First-principles data

Task: estimate the r2SCAN meta-GGA result for Ag7AuCuSn2 [Cm, No. 8] (remark: doubtful: the cell and its end members may not have kept one structure).
Answer: excess enthalpy over a mechanical mixture of C2/m Au8CuSn2 and C2/m Ag8CuSn2 -8.535 meV/atom

Task: estimate the r2SCAN meta-GGA result for AgAu7CuSn2 [Cm, No. 8] (remark: doubtful: the cell and its end members may not have kept one structure).
Answer: excess enthalpy over a mechanical mixture of C2/m Au8CuSn2 and C2/m Ag8CuSn2 -15.29 meV/atom

Task: estimate the SG4 result for Ag5Au3CuSn2 [Cm, No. 8] (remark: doubtful: it includes the strain energy of another functional's geometry).
Answer: excess enthalpy over a mechanical mixture of C2/m Au8CuSn2 and C2/m Ag8CuSn2 26.24 meV/atom